Computed values

Within r²SCAN, SrAgVTe3 (P21/m) is found to have a magnetization M of 0.34 μB/atom. The (1 0 0) surface plane of Fe-Ir compound Fe7Ir (I4/mmm, #139) (film thickness 10.1 Å) was studied in HSE06, where its magnetization M equals 2.72 μB/atom. Within r²SCAN, the (0 0 1) surface plane of Ni-Cu compound Ni2Cu (I41/amd, #141) (film thickness 20.9 Å) is found to have a magnetization M of 0.38 μB/atom. Mn3Fe8Si5 (manganese iron silicide) (Pm-3m, #221) was studied in PBEsol, where its magnetization M equals 0.56 μB/atom.